{"formula": "an isolated pair of neutral Tc and Re atoms", "case": "lowest electronic state found", "xc": "scalar-relativistic r2SCAN", "highest occupied orbital energy (1.4 Å apart) [eV]": -3.71, "highest occupied orbital energy (1.5 Å apart) [eV]": -3.70, "highest occupied orbital energy (1.6 Å apart) [eV]": -3.66, "highest occupied orbital energy (1.8 Å apart) [eV]": -3.64, "highest occupied orbital energy (2 Å apart) [eV]": -4.12}
{"formula": "isolated neutral Re–Os atom pair", "case": "minimum-energy electronic state among those found", "xc": "scalar-relativistic r2SCAN", "highest occupied orbital energy (0.45 Å apart) [eV]": -3.62, "highest occupied orbital energy (0.5 Å apart) [eV]": -3.01, "highest occupied orbital energy (0.6 Å apart) [eV]": -4.10, "highest occupied orbital energy (0.7 Å apart) [eV]": -4.52, "highest occupied orbital energy (0.8 Å apart) [eV]": -4.67, "highest occupied orbital energy (0.9 Å apart) [eV]": -4.82}